Computed values

formula & symmetry & theory & result \\
\hline
Cs2OsO2Br4 & I4/mmm & r2SCAN+rVV10 & magnitude of C$_{Q}$(O) 5.66 MHz; highest-frequency O NQR line 1.70 MHz; zz component of the Br electric-field-gradient tensor in its principal axis system 44.8 ×10²¹ V/m²; EFG asymmetry parameter η at the Br site 0.09; magnitude of C$_{Q}$(Br) 335 MHz; highest-frequency Br NQR line 168 MHz \\
Ti$_{2}$SiP$_{3}$ & P$\bar{4}$m2 & r²SCAN & Ti-3d N(E$_{F}$) per eV per Ti atom 0.46; Si-3p N(E$_{F}$) per eV per Si atom 0.096; P-3p N(E$_{F}$) per eV per P atom 0.14 \\
KNaBr$_{2}$ & R$\bar{3}$m & r2SCAN+rVV10 & d$_{NN}$(Na–Br) 3.00 Å; d$_{NN}$(K–Br) 3.23 Å \\
KLiWO$_{4}$·H$_{2}$O & Pbca & HSE & calculated minimum direct band gap 6.81 eV; calculated band gap in the presence of spin-orbit coupling 6.80 eV; calculated lowest direct bandgap including spin-orbit interaction 6.80 eV \\